tetragonal RhNi4Cu15 (space group P4/mmm, tetragonal), Fe substituting for Ni (site 2 of 2), dopant: Fe, 25%
functional: r2SCAN+rVV10
density of states within about 0.4 eV of the Fermi level: 0.697 states/eV per atom
spin polarisation near the Fermi level: -13.48 %
net spin moment of the cell: 3.135 μB
largest spin moment on one atom: 3.131 μB

orthorhombic BaPdAgSn2 (space group Cmme, orthorhombic), Au substituting for Pd, site fraction 1/6
functional: HSE06
density of states within about 0.4 eV of the Fermi level: 0.416 states/eV per atom

cubic Zr6RhSn (space group Pm-3, cubic), Pt substituting for Rh, site fraction 1/4
functional: AM05
density of states within about 0.4 eV of the Fermi level: 1.115 states/eV per atom

MoAs2 (space group C2/m), Ca substituting for Mo, 25% Ca
functional: HSE06
density of states within about 0.4 eV of the Fermi level: 0.177 states/eV per atom

hexagonal Ta3Se4 (space group P6_3/m, hexagonal)
functional: r2SCAN
density of states within about 0.4 eV of the Fermi level: 0.367 states/eV per atom

monoclinic TaPtSe3Te (space group Cm, monoclinic), Nb substituting for Ta, dopant: Nb, 25%
functional: r2SCAN+D3(BJ)
density of states within about 0.4 eV of the Fermi level: 0.462 states/eV per atom

monoclinic La6PSb5 (space group C2/m, monoclinic)
functional: r2SCAN
density of states within about 0.4 eV of the Fermi level: 0.139 states/eV per atom

ZrCo5 (space group F-43m), neutral Co vacancy (16-fold site), 24-atom cell
functional: PBEsol
density of states within about 0.4 eV of the Fermi level: 1.379 states/eV per atom
spin polarisation near the Fermi level: -59.41 %
net spin moment of the cell: 22.82 μB
largest spin moment on one atom: 1.685 μB

hexagonal TaNb2VN4 (space group P-6m2, hexagonal), Ti substituting for vanadium, site fraction 1/4
functional: r2SCAN+rVV10
density of states within about 0.4 eV of the Fermi level: 0.260 states/eV per atom

monoclinic In2GaSb3 (space group C2/m, monoclinic), Zn substituting for Ga, site fraction 1/4
functional: r2SCAN
density of states within about 0.4 eV of the Fermi level: 0.343 states/eV per atom

tetragonal neptunium diarsenide (NpAs2) (space group P4/nmm, tetragonal), neutral Np self-interstitial, 24-atom supercell
functional: TM
density of states within about 0.4 eV of the Fermi level: 1.245 states/eV per atom
spin polarisation near the Fermi level: 51.51 %
largest spin moment on one atom: 3.209 μB

hexagonal Ca2TiIr3 (space group P6_3/mmc, hexagonal)
functional: r2SCAN+SOC
density of states within about 0.4 eV of the Fermi level: 0.693 states/eV per atom

Sc6SiSe5 (space group C2/m)
functional: PBEsol
density of states within about 0.4 eV of the Fermi level: 0.460 states/eV per atom
shear modulus (Hill average): 49.46 GPa
Young's modulus (Hill average): 124.6 GPa
Poisson's ratio (Hill average): 0.260
longitudinal speed of sound in a polycrystal: 5.600 km/s
transverse speed of sound in a polycrystal: 3.191 km/s

monoclinic Hf2TiSnS6Se2 (space group Cm, monoclinic)
functional: PBEsol
density of states within about 0.4 eV of the Fermi level: 0.204 states/eV per atom

tetragonal Ta4CoP (space group P4/mcc, tetragonal), Te substituting for P, site fraction 1/4
functional: BEEF-vdW
density of states within about 0.4 eV of the Fermi level: 0.726 states/eV per atom

kagome potassium vanadium antimonide, neutral vanadium monovacancy, 27-atom supercell
functional: optB88-vdW
density of states within about 0.4 eV of the Fermi level: 0.584 states/eV per atom

NbW3Se6Te2 (space group P3m1), Sb substituting for Te (site 1 of 2), 1 in 8
functional: LDA
density of states within about 0.4 eV of the Fermi level: 0.371 states/eV per atom

Pt5PdTe12 (space group C2/m), Se substituting for Te (site 1 of 4), 1 in 24
functional: rVV10
density of states within about 0.4 eV of the Fermi level: 0.414 states/eV per atom

tetragonal Sc4NiIn3 (space group P4/mmm, tetragonal), Ga substituting for In (site 1 of 2), site fraction 1/12
functional: PBEsol
density of states within about 0.4 eV of the Fermi level: 0.706 states/eV per atom
spin polarisation near the Fermi level: 6.98 %
largest spin moment on one atom: 0.271 μB

trigonal RuCo2Ag (space group P3m1, trigonal), neutral interstitial N atom, 36-atom supercell
functional: PBEsol
density of states within about 0.4 eV of the Fermi level: 0.998 states/eV per atom
spin polarisation near the Fermi level: -9.82 %
net spin moment of the cell: 23.51 μB
largest spin moment on one atom: 1.699 μB

Ti2TaZn6 (space group P6/mmm), Mg substituting for Zn, 1 in 18
functional: HSE12s
density of states within about 0.4 eV of the Fermi level: 0.459 states/eV per atom

CuSbF6 (space group Fm-3m), Bi substituting for Sb, 1 in 4
functional: r2SCAN
density of states within about 0.4 eV of the Fermi level: 0.213 states/eV per atom
spin polarisation near the Fermi level: -87.20 %
net spin moment of the cell: 2 μB
largest spin moment on one atom: 0.546 μB

monoclinic In4HgTe3 (space group P2/c, monoclinic), neutral Hg-on-In antisite (next to 2 Hg and 4 Te), 32-atom supercell
functional: r2SCAN
density of states within about 0.4 eV of the Fermi level: 0.347 states/eV per atom

rhombohedral Co5Pt2Ni (space group R3m, rhombohedral), Cu substituting for Co (site 3 of 5), dopant: Cu, 5%
functional: PBEsol
density of states within about 0.4 eV of the Fermi level: 1.175 states/eV per atom
spin polarisation near the Fermi level: -60.27 %
net spin moment of the cell: 37.02 μB
largest spin moment on one atom: 1.826 μB

trigonal SrLaCu2As2 (space group P-3m1, trigonal), Sc substituting for Sr, site fraction 1/4
functional: HSE06
density of states within about 0.4 eV of the Fermi level: 0.367 states/eV per atom

hexagonal MgY2N (space group P6_3/mmc, hexagonal), Cd substituting for Mg, site fraction 1/8
functional: PBEsol
density of states within about 0.4 eV of the Fermi level: 0.845 states/eV per atom

D022 NbAl3 (space group I4/mmm)
functional: PBEsol
density of states within about 0.4 eV of the Fermi level: 0.177 states/eV per atom

tetragonal Zr2MoAu (space group P4/mmm, tetragonal), neutral Mo-on-Zr antisite, 32-atom supercell
functional: HSE06
density of states within about 0.4 eV of the Fermi level: 0.621 states/eV per atom

Mg3Sc6O (space group R-3m)
functional: optB88-vdW
density of states within about 0.4 eV of the Fermi level: 1.311 states/eV per atom

tetragonal Cr2AgSe4 (space group I4_1/amd, tetragonal), Pd substituting for Ag, site fraction 1/4
functional: vdW-DF-C09
density of states within about 0.4 eV of the Fermi level: 0.426 states/eV per atom
spin polarisation near the Fermi level: 51.55 %
net spin moment of the cell: 20.68 μB
largest spin moment on one atom: 2.772 μB

tetragonal TiIr2Ga (space group P4/mmm, tetragonal)
functional: r2SCAN-L
density of states within about 0.4 eV of the Fermi level: 0.533 states/eV per atom

rhombohedral CoTeS2 (space group R-3m, rhombohedral)
functional: r2SCAN
density of states within about 0.4 eV of the Fermi level: 0.413 states/eV per atom